Computed values

Compound; Space group; Method; Formation enthalpy [eV atom⁻¹]
Ga3AlBi3N; Pmm2; PET-OMat-S (machine-learned potential); 0.0